Calculated properties

- amorphous indium gallium oxide with an atomic In:Ga ratio of 1:1, H atom (neighbours In at 1.73 Å (which has 4 O); nearest O at 2.33 and 2.72 Å) at an O vacancy with one H 2.5 Å away (charge -1; as H on metal; the missing O was bonded to 3 In; the metals nearest to the vacant site are In at 1.6 Å, In at 1.9 Å, In at 2.2 Å, Ga at 3.2 Å and In at 3.5 Å): HSE06 on r2SCAN geometries (remark: such values missed their lab check, which had only other elements; a learned potential made the glass; metals trap two of the electrons, and in HSE06 such forms are almost never as stable as charge +1) C_Q(²H) 0.057 MHz, asymmetry parameter η of the electric field gradient tensor 0.18
- hydroxylated rutile SnO2(110), with 4.7 terminal OH and 4.7 bridging OH per nm², ordered monolayer of the aminosilane C8H21NSi (O-H* + R-SiMe2(NMe2) → O-SiMe2R* + HNMe2, R = butyl), 2.33 molecules/nm², 1 per cell: rev-vdW-DF2 (remark: this kind of calculation missed its lab check; sensitive to the slab's thickness) monolayer thickness d between the uppermost atoms of the uncoated substrate and of the molecules, neglecting H 5.4 Å
- wurtzite GaN in P63mc, Fe on Ga's site next to a vacancy of Ga, net spin 6 μB at charge -2 and 5 μB at charge -3, in a metastable form at charge -3: r2SCAN + one-dimensional multiphonon theory with HSE06 coupling (remark: the spin is unsure; a lower electronic state was found; from an extrapolated curve; other routes probably dominate; such values missed their lab check badly, and real capture can be far faster) σp (direct multiphonon, 300 K, q = -3) 7.3e-24 cm²
- m-hafnia, Ta on the Hf site adjacent to interstitial H, global-minimum configuration found for each charge state: hybrid DFT (HSE06) (remark: the pair may not be bound; not checked against measurements) relaxation volume in charge state +2 with the Fermi level at the valence band maximum -2.5 Å^3, defect relaxation volume in charge state +2 at EF = E_CBM -2.4 Å^3, biaxial strain coefficient of the formation energy ((001) plane, tensile strain positive) in charge state +2, Fermi energy at the valence-band maximum 64 meV/%, rate of change of formation energy with axial tensile strain, stress applied along [100] only, charge +2, electron chemical potential at the valence band maximum 77 meV/%